| Crystal | Space group | Method | Result |
|---|---|---|---|
| Ni2Ru | C2/m | DFT-r2SCAN | shear modulus 116 GPa; Young's modulus 300 GPa |
| MoIn15As16 | Fmm2 | HSEsol | volume 27.5 Å³/atom |
| alpha-EuB2O4 | - | DFT-r2SCAN | bulk modulus 77 GPa |
| Ti6Ni7Ga16 | Fm-3m | BEEF-vdW | calculated band gap 0.00 eV |